Calculated properties

At the r2SCAN meta-GGA level, SbB3O6 (C2) (remark: signs depend on the cell's orientation) shows a second-harmonic coefficient (d22) of -1.22 pm/V, a second-harmonic coefficient (d14) of -1.21 pm/V, a second-harmonic coefficient (d23) of 0.37 pm/V and a second-harmonic coefficient (d16) of -0.08 pm/V. According to r2SCAN+U, Nb2Ni4O9 (Pbcn) has a rms displacement at 298 K (O, a) of 0.074 Å, a rms displacement at 298 K (O, b) of 0.071 Å and a rms displacement at 298 K (O, c) of 0.077 Å.